{"formula": "Na2PtS2", "sg": "Immm", "xc": "DFT-PBEsol", "calculated band gap [eV]": 0.61}
{"formula": "SrNiSeO6", "sg": "P312", "case": "at 6 GPa", "xc": "DFT-PBEsol", "remark": "without LO-TO splitting", "top optical phonon [cm⁻¹]": 726}
{"formula": "HSbS2", "sg": "C2/m", "case": "+2.4% biaxial strain in the (010) plane", "xc": "PBEsol+D3(BJ)", "calculated smallest direct gap [eV]": 1.108}
{"formula": "TlMgRhI6", "sg": "P312", "xc": "revPBE0", "lowest optical phonon at the zone centre (negative if imaginary) [cm⁻¹]": 15.67}
{"formula": "BaLa2ZnO5", "sg": "I4/mcm", "xc": "r2SCAN+D3(BJ)-ATM", "energy of formation [eV per atom]": -3.12}
{"formula": "ScSbO3", "sg": "R3m", "xc": "DFT-PBEsol", "bulk modulus [GPa]": 87}
{"formula": "CuSi", "sg": "Immm", "case": "at 7.5 GPa", "xc": "r2SCAN+rVV10", "volume [Å³ per atom]": 13.0}
{"formula": "Pd2PtTe3Se3", "sg": "R3", "xc": "DFT-r2SCAN", "volume [Å³ per atom]": 22.8}
{"formula": "BaTa2As2O11", "sg": "R-3m", "case": "+2.4% biaxial strain in the (11-20) plane, other dimensions held", "xc": "r2SCAN+SOC", "calculated smallest direct gap [eV]": 3.126}
{"formula": "Mg2Sb2S4BrCl", "sg": "Cm", "xc": "vdW-DF3-opt1", "volume [Å³ per atom]": 22.4}
{"formula": "CaCdF2Cl2", "sg": "P2/m", "xc": "SevenNet-0+D3(BJ) (machine-learned potential)", "bulk modulus [GPa]": 28}
{"formula": "SrAg2Se2", "sg": "I4/mmm", "xc": "DFT-HSE06", "energy of formation [eV per atom]": -0.94}
{"formula": "PtAu2Al", "sg": "I-4m2", "xc": "vdW-DF-C09", "energy of formation [eV per atom]": -0.37}
{"formula": "Zn6S2TeSe3", "sg": "P1", "case": "+1.5% uniaxial strain along [001]", "xc": "Stillinger-Weber (force field)", "volume [Å³ per atom]": 22.9}
{"formula": "wurtzite CdSe", "sg": "P63mc", "case": "-1.5% biaxial strain in the (0001) plane", "xc": "r2SCAN0", "calculated smallest direct gap [eV]": 2.590, "expt.": "unstrained CdSe (P63mc): band gap = 1.73 eV (bulk)"}
{"formula": "BiAsSe3", "sg": "R3m", "case": "at 2 GPa", "xc": "rVV10", "remark": "without LO-TO splitting", "top optical phonon [cm⁻¹]": 205}